Computed values

1. crystalline Re on amorphous HfSiO4 with 2 O/nm² between them: r²SCAN with HSE06 band edges (remark: a learned potential made the glass; doubtful) Schottky barrier height for holes 4.136 eV
2. Ge0.9375Sn0.0625/In0.125Al0.3125Ga0.5625P0.875Sb0.125 on Ge(110): HSE06+SOC (remark: this method failed a lab check: barrier for electrons) conduction band step from Ge0.9375Sn0.0625 to In0.125Al0.3125Ga0.5625P0.875Sb0.125 0.291 eV
3. W(110) [Im-3m]/InP(110) [F-43m] contact: r²SCAN+rVV10 with HSE06 band edges (remark: this method failed a lab check: a barrier's change between two metals on one substrate) Schottky barrier height for electrons 0.18 eV, Schottky barrier height for holes 1.20 eV
4. ZrO2(110) [Pca2_1] covered by LaAlO3(110) [Pm-3m]: r²SCAN+rVV10 with HSE06 band edges valence band step from ZrO2 to LaAlO3 0.28 eV, conduction band step from ZrO2 to LaAlO3 -0.36 eV